We ran rev-vdW-DF2 on Hf(NH3)Cp2Cl2 adsorbed on Hf/N-terminated HfN(100) (remark: some starts fell apart, so it may be short-lived) and found that its shortest bond from adsorbate C to surface Hf is 2.34 Å, its shortest bond from adsorbate H to surface Hf is 2.32 Å, its shortest bond from adsorbate Cl to surface Hf is 2.75 Å, its longest C-C bond length within the adsorbate is 1.56 Å, its longest Hf-C bond length within the adsorbate is 2.62 Å and its Hf-H bond length within the adsorbate is 2.17 Å. When MgCp2 adsorbed on amorphous HfO2 with 6.7 F per nm² (coverage 0.84 per nm², intact) is calculated with r²SCAN+rVV10 (remark: partly dissociated, with a bond stretched by over 18%; one small patch, and a learned potential made the glass; the surface is metastable, as it has a lower form; a bond of the surface opens), the shortest bond from adsorbate C to surface Hf is 2.44 Å, the shortest bond from adsorbate Mg to surface F is 2.01 Å, the largest change in Mg-C bond length on adsorption is 1.073 Å, the largest change in C-C bond length on adsorption is -0.039 Å and the largest change in C-H bond length on adsorption is 0.010 Å.